DFT results

Formula; Symmetry; Theory; Remark; Result
Co3Rh5; C2/m; DFT (PBEsol); the magnetic order is undecided; "maximum local magnetic moment 1.91 Bohr magnetons; μ_0M 0.00 T; magnitude of the spin polarization at the Fermi level 0.00 %; E(lowest non-FM order) − E(FM) -2 meV per magnetic atom"
Ba2Zn11Mn2As2Te6Se6; P-4m2, No. 115; r²SCAN+rVV10; -; "maximum local magnetic moment 3.93 Bohr magnetons; μ_0M 0.00 T; E(lowest non-FM order) − E(FM) -458 meV per magnetic atom"